{"formula": "ordered Ba0.5Ca0.5F", "sg": "No. 166", "case": "uniaxial [11-20] strain of +0.8%", "xc": "r2SCAN", "strain energy [meV atom⁻¹]": 0.235, "σ_uniaxial (tensile > 0) [GPa]": 0.351}
{"formula": "Ga2AlP2As", "sg": "No. 119", "case": "biaxially strained by -2.25% in the (001) plane", "xc": "LDA", "strain energy [meV atom⁻¹]": 9.227, "average in-plane normal stress (+ tensile, − compressive) [GPa]": -3.203}
{"formula": "NbCr2C2", "sg": "R-3m", "case": "+0.75% uniaxial strain along [1-100]", "xc": "SevenNet-l3i5 (machine-learned potential)", "strain energy [meV atom⁻¹]": 0.384, "σ_uniaxial (tensile > 0) [GPa]": 1.556}
{"formula": "hafnium trisulfide", "sg": "No. 11", "case": "[100], [010] shear strain component = +5.4%", "xc": "r2SCAN+rVV10", "strain energy [meV atom⁻¹]": 7.047, "shearing stress (τ) [GPa]": 2.057}
{"formula": "ZrSn2S5Se", "sg": "P3m1", "case": "+1.6% biaxial strain in the (0001) plane, other dimensions held", "xc": "LDA", "strain energy [meV atom⁻¹]": 5.844, "average in-plane normal stress (+ tensile, − compressive) [GPa]": 2.589}
{"formula": "Ba2GaNbO6", "sg": "No. 225", "case": "biaxially strained by -3% in the (111) plane", "xc": "r2SCAN", "strain energy [meV atom⁻¹]": 28.84, "average in-plane normal stress (+ tensile, − compressive) [GPa]": -12.29}
{"formula": "Sr2NiCuSb2", "sg": "No. 187", "case": "+2.4% biaxial (0001) strain at constant perpendicular cell length", "xc": "MACE-MPA-0 (machine-learned potential)", "strain energy [meV atom⁻¹]": 12.99, "average in-plane normal stress (+ tensile, − compressive) [GPa]": 3.209}
{"formula": "ordered CaTiSn0.5Si0.5O5", "sg": "No. 5", "case": "biaxially strained by +0.75% in the (010) plane", "xc": "r2SCAN", "strain energy [meV atom⁻¹]": 0.854, "average in-plane normal stress (+ tensile, − compressive) [GPa]": 1.461}
{"formula": "InAl2NAs2", "sg": "No. 44", "case": "biaxially strained by -0.75% in the (100) plane", "xc": "SOGGA", "strain energy [meV atom⁻¹]": 1.237, "average in-plane normal stress (+ tensile, − compressive) [GPa]": -1.322}
{"formula": "Sr2CdO3", "sg": "No. 44", "case": "+2.4% biaxial (001) strain at constant perpendicular cell length", "xc": "SevenNet-l3i5 (machine-learned potential)", "strain energy [meV atom⁻¹]": 10.86, "average in-plane normal stress (+ tensile, − compressive) [GPa]": 4.164}
{"formula": "TiIrGe", "sg": "No. 187", "case": "uniaxial [0001] strain of -0.75%", "xc": "PET-OMat-S (machine-learned potential)", "strain energy [meV atom⁻¹]": 0.679, "σ_uniaxial (tensile > 0) [GPa]": -1.982}
{"formula": "Cs3TeO4F", "sg": "P-43m", "case": "-1.5% biaxial strain in the (111) plane", "xc": "r2SCAN", "strain energy [meV atom⁻¹]": 1.645, "average in-plane normal stress (+ tensile, − compressive) [GPa]": -0.685}
{"formula": "LiY2AuO2Te2", "sg": "No. 115", "case": "uniaxial [100] strain of +2.4%", "xc": "OFR2", "strain energy [meV atom⁻¹]": 3.743, "σ_uniaxial (tensile > 0) [GPa]": 2.755}
{"formula": "Mg3Cu2In", "sg": "No. 123", "case": "biaxially strained by +0.75% in the (001) plane", "xc": "MS0", "remark": "doubtful: the k-mesh, or the interpolation on it, may be too coarse", "strain energy [meV atom⁻¹]": 0.518, "average in-plane normal stress (+ tensile, − compressive) [GPa]": 0.012}
{"formula": "LiSi2P3", "sg": "No. 44", "case": "[001], [100] shear strain component = +0.75%", "xc": "PBEsol+D3(BJ)", "strain energy [meV atom⁻¹]": -0.086, "shearing stress (τ) [GPa]": 0.104}
{"formula": "PtS", "sg": "P42/m", "case": "-4.5% uniaxial strain along [110]", "xc": "PET-MAD-S 1.6 (machine-learned potential)", "strain energy [meV atom⁻¹]": 15.74, "σ_uniaxial (tensile > 0) [GPa]": -6.382}
{"formula": "ordered In0.75Ga0.25Se", "sg": "No. 160", "case": "uniaxial [11-20] strain of -0.8%", "xc": "rVV10", "strain energy [meV atom⁻¹]": 0.319, "σ_uniaxial (tensile > 0) [GPa]": -0.435}
{"formula": "CsAcSeTe", "sg": "No. 160", "case": "uniaxial [0001] strain of -2.4%", "xc": "r2SCAN", "strain energy [meV atom⁻¹]": 2.651, "σ_uniaxial (tensile > 0) [GPa]": -0.819}
{"formula": "alpha-B", "sg": "R-3m", "case": "-1.5% uniaxial strain along [11-20]", "xc": "PET-OMAD-S (machine-learned potential)", "strain energy [meV atom⁻¹]": 2.240, "σ_uniaxial (tensile > 0) [GPa]": -6.746}
{"formula": "rutile SnO2", "sg": "P42/mnm", "case": "+2.4% uniaxial strain along [100], other dimensions held", "xc": "rigid-ion Morse (force field)", "strain energy [meV atom⁻¹]": 6.349, "σ_uniaxial (tensile > 0) [GPa]": 6.940}
{"formula": "ordered Cd0.75Hg0.25S0.5Se0.5", "sg": "No. 160", "case": "biaxially strained by +1% in the (10-10) plane", "xc": "r2SCAN", "strain energy [meV atom⁻¹]": 1.242, "average in-plane normal stress (+ tensile, − compressive) [GPa]": 0.729}
{"formula": "ordered Ge0.25Si0.75", "sg": "No. 122", "case": "uniaxial [100] strain of -1.5%", "xc": "GFN1-xTB (tight binding)", "strain energy [meV atom⁻¹]": 1.325, "σ_uniaxial (tensile > 0) [GPa]": -1.234}
{"formula": "calcium nitride", "sg": "No. 164", "case": "biaxially strained by +1.2% in the (10-10) plane", "xc": "r2SCAN+D3(BJ)-ATM", "strain energy [meV atom⁻¹]": 0.895, "average in-plane normal stress (+ tensile, − compressive) [GPa]": 0.714}
{"formula": "digallium pentatelluride", "sg": "No. 87", "case": "+2.4% biaxial (001) strain at constant perpendicular cell length", "xc": "PBEsol", "strain energy [meV atom⁻¹]": 3.999, "average in-plane normal stress (+ tensile, − compressive) [GPa]": 0.960}